DFT results

Within PBEsol on HSE06 geometries, a nearest-neighbor Zr(Al)–Y(Al) pair in sapphire (Al2O3) (charge 0, spin 1/2, about C3 symmetry, nucleus: Al with 6 O at 1.82 to 1.99 Å, 2.91 Å from the atom with the most spin, mean of 3 alike) is found to have a ²⁷Al C_Q of 3.46 MHz and a Voronoi spin population of the atom of 0.003 electrons.

A nearest-neighbor Hf(Al)–Hf(Al) pair in AlN (charge +1, spin 1/2, about Cs symmetry, nucleus: Al with 4 N at 1.85 to 1.90 Å, 3.24 Å from the atom with the most spin) was studied in PBEsol on HSE06 geometries, where its ²⁷Al C_Q equals -3.65 MHz and its Voronoi spin population of the atom equals 0.008 electrons.